Computed values

According to SevenNet-l3i5 (machine-learned potential), Al2 C3 Hf5 [R$\bar{3}$m] has a K$_{0}$ of 141 GPa.